Calculated properties

Calculations on Ga3AlIn2N6 (No. 157) (+3% uniaxial deformation along [1-100], cell otherwise fixed) with PW91 yield an electron band mass of 0.13 mₑ.
Calculations on InAuS3 (No. 15) (+2.4% (100) biaxial strain, out-of-plane dimension fixed) with PBEsol yield an electron band mass of 0.80 mₑ.
With PBEsol, we obtain for HfSnSi2O8 (No. 6) (+1% isotropic strain within the (001) plane) an electron band mass of 0.44 mₑ.
With PBE, we obtain for Mg2ZnO3 (No. 12) (-1% isotropic strain within the (010) plane) an electron band mass of 0.29 mₑ.
With r2SCAN+rVV10, we obtain for PbMgSe2 (No. 8) an electron band mass of 0.16 mₑ.
Calculations on ordered Sn0.5Si0.25Ge0.25O2 (No. 65) (external pressure of 4 GPa) with PBEsol yield an electron band mass of 0.24 mₑ.
With GLLB-SC, we obtain for moissanite-6H (SiC) (+1% uniaxial deformation along [11-20], cell otherwise fixed) (remark: doubtful: the k-points may have missed a band edge, or a crossing of bands) an electron band mass of 0.50 mₑ. When unstrained SiC (6H, P63mc) is measured, the electron mass is 0.61 m_e.
Calculations on RbCdScN2 (No. 115) with PBE yield an electron band mass of 0.25 mₑ.
With rev-vdW-DF2, we obtain for SnPt2S6 (P-31m) (+2% biaxial strain in the (0001) plane, other dimensions held) an electron band mass of 0.84 mₑ.
With PBEsol, we obtain for cubic BaTiO3 (No. 221) (-3% isotropic strain within the (001) plane) an electron band mass of 0.56 mₑ. When BaTiO3 (P4mm) is measured, the electron mass is 6.5 m_e (n-type).
Calculations on Ta3VN4O4 (No. 8) (at the lattice parameters of Ta3NbN4O4) with LDA+U (remark: doubtful) yield an electron band mass of 1.49 mₑ.
Calculations on ordered Mg0.25Zn0.75O (No. 156) with PBEsol yield an electron band mass of 0.20 mₑ.
With PBE, we obtain for LaYLu2O6 (No. 6) (+2% strain applied along the [100] axis) an electron band mass of 0.55 mₑ.
With PBE, we obtain for HfGeSi2O8 (No. 47) an electron band mass of 0.45 mₑ.
With PBE, we obtain for β-GaAlO3 (C2/m) an electron band mass of 0.31 mₑ.
Calculations on trigonal Se (No. 154) with r2SCAN+rVV10 yield an electron band mass of 0.21 mₑ.
Calculations on Ca5As3H (No. 193) with LDA (remark: doubtful: the gap is so narrow that the bands may be inverted) yield an electron band mass of 0.94 mₑ.
Calculations on demicheleite-(Br) (BiSBr) with PBE+D3 yield an electron band mass of 0.38 mₑ.
Calculations on a 2D form of ordered WS0.5Se1.5 (uniaxially strained in-plane by +1.6%, normal to a shortest lattice vector, remaining dimensions unchanged) with PBEsol yield an electron band mass of 0.35 mₑ.
With PBE, we obtain for SnZrSe4 (I-4) an electron band mass of 0.72 mₑ.
With r2SCAN+D3(BJ), we obtain for antifluorite Li2Te an electron band mass of 0.35 mₑ.
Calculations on ordered Cd0.5Zn0.5In2O4 (No. 216) with PBE yield an electron band mass of 0.16 mₑ.
Calculations on rhombohedral BiAlO3 (-2.4% strain applied along the [0001] axis) with vdW-DF2 yield an electron band mass of 0.44 mₑ.
Calculations on a sheet of Hf2SnS3Se3 (+3% biaxial strain in its plane) with GLLB-SC yield an electron band mass of 0.45 mₑ.